Calculated properties

rearranged amorphous SiO$_2$ surface with free OH at an adsorbed HF coverage of 5.5 nm⁻², 1.45 nm² cell
functional: r2SCAN+rVV10
remark: a rebuilt layer, which a real surface needn't reach; one patch of a glass that a learned potential made
mean net atomic charge (Bader) of added H with 1 O neighbors: 0.64 e
d(H-O), mean for added H bonded to 1 O: 0.977 Å

a rearranged form of fluorinated wurtzite ZnO(10-10), with F, after adsorbing 6.0 HF per nm², 1.34 nm² cell
functional: r2SCAN+rVV10
remark: a rebuilt layer, which a real surface needn't reach
mean net atomic charge (Bader) of added H with 1 O neighbors: 0.62 e
d(H-O), mean for added H bonded to 1 O: 0.970 Å

mono-H-terminated Si(100)-(2×1) (one H bonded to each dimer atom) following adsorption of 5.1 HCl per nm², 1.18 nm² cell
functional: r2SCAN+rVV10
remark: a rebuilt layer, which a real surface needn't reach
mean net atomic charge (Bader) of added Cl with 1 Si neighbors: -0.76 e
d(Cl-Si), mean for added Cl bonded to 1 Si: 2.049 Å

initially bare Mo(100), after adsorbing 7.6 S per nm², 0.79 nm² cell
functional: r2SCAN+rVV10
remark: r2SCAN+rVV10's magnetism here may be an artefact
mean net atomic charge (Bader) of added S with 5 Mo neighbors: -0.95 e
d(S-Mo), mean for added S bonded to 5 Mo: 2.516 Å

hydroxylated monoclinic ZrO2(-111), with 4.5 bridging OH per nm², after adsorbing 4.5 HCl per nm², 1.33 nm² cell
functional: r2SCAN+rVV10
remark: a rebuilt layer, which a real surface needn't reach
mean net atomic charge (Bader) of added Cl with 1 Zr neighbors: -0.69 e
d(Cl-Zr), mean for added Cl bonded to 1 Zr: 2.524 Å

initially bare monoclinic HfO$_2$ ($\bar{1}$11) surface after exchanging 1.5 O nm⁻² for 2 Br apiece, 1.31 nm² cell
functional: r2SCAN+rVV10
mean net atomic charge (Bader) of added Br with 2 Hf neighbors: -0.65 e
d(Br-Hf), mean for added Br bonded to 2 Hf: 2.819 Å

anatase TiO$_2$(101) following replacement of oxygen by fluorine on the bare surface, 7.8 O/nm² removed and 2 F added per O, 1.16 nm² cell
functional: r2SCAN+rVV10
remark: a rebuilt layer, which a real surface needn't reach
mean net atomic charge (Bader) of added F with 1 Ti neighbors: -0.57 e
d(F-Ti), mean for added F bonded to 1 Ti: 1.744 Å

initially clean β-Si$_3$N$_4$(10$\bar{1}$0) surface after adsorption of 1.5 HF molecules per nm², 1.32 nm² cell
functional: r2SCAN+rVV10
remark: a rebuilt layer, which a real surface needn't reach
mean net atomic charge (Bader) of added H with 1 N neighbors: 0.45 e
d(H-N), mean for added H bonded to 1 N: 1.016 Å

initially bare Al(111), after adsorbing 10.9 F per nm², 0.83 nm² cell
functional: r2SCAN+rVV10
remark: a rebuilt layer, which a real surface needn't reach
mean net Bader charge on added F coordinated to 2 Al and lying more than 0.6 Å below at least one of them: -0.95 e
average F-Al bond length for added F bonded to 2 Al (at least one of them more than 0.6 Å above the F): 1.838 Å

H/AlN(10$\bar{1}$0) with 6.5 H atoms nm⁻² adsorbed on the originally clean surface, 0.93 nm² cell
functional: r2SCAN+rVV10
mean net atomic charge (Bader) of added H with 1 Al neighbors: -0.77 e
d(H-Al), mean for added H bonded to 1 Al: 1.596 Å

F-substituted hydroxylated α-Al$_2$O$_3$(0001), initially 15.3 bridging OH per nm², with 15.3 per nm² of them replaced by F, 1.37 nm² cell
functional: r2SCAN+rVV10
mean net atomic charge (Bader) of added F with 2 Al neighbors: -0.89 e
d(F-Al), mean for added F bonded to 2 Al: 1.801 Å

O adsorbed on clean Cu(110), coverage 8.4 nm⁻², 0.72 nm² cell
functional: r2SCAN+rVV10
remark: a rebuilt layer, which a real surface needn't reach
mean net atomic charge (Bader) of added O with 4 Cu neighbors: -1.10 e
d(O-Cu), mean for added O bonded to 4 Cu: 1.918 Å

H/InP(110) with 1.4 H atoms nm⁻² adsorbed on the originally clean surface, 1.47 nm² cell
functional: r2SCAN+rVV10
mean net atomic charge (Bader) of added H with 1 P neighbors: -0.50 e
d(H-P), mean for added H bonded to 1 P: 1.423 Å

Si0.5Ge0.5(100)-(2×1), with one Cl on each dimer atom, after replacing 4.9 Cl per nm² by F, 1.23 nm² cell
functional: r2SCAN+rVV10
remark: a rebuilt layer, which a real surface needn't reach; one random arrangement of the alloy
mean net atomic charge (Bader) of added F with 1 Si neighbors: -0.87 e
d(F-Si), mean for added F bonded to 1 Si: 1.585 Å

structurally rearranged OH-functionalized amorphous InGaZnO$_4$ surface following OH-to-F ligand exchange at 3.4 nm⁻², 1.16 nm² cell
functional: r2SCAN+rVV10
remark: one patch of a glass that a learned potential made
mean net atomic charge (Bader) of added F with 1 Ga neighbors: -0.75 e
d(F-Ga), mean for added F bonded to 1 Ga: 1.764 Å

initially bare (100)-oriented MgO after a surface uptake of 0.7 × 10¹⁴ HCl/cm², 1.41 nm² cell
functional: r2SCAN+rVV10
mean net atomic charge (Bader) of added H with 1 O neighbors: 0.58 e
d(H-O), mean for added H bonded to 1 O: 1.009 Å